First-principles data

Ga8Se5S3 [Cm]
functional: r2SCAN+D3(BJ)
volume: 23.4 Å³ per atom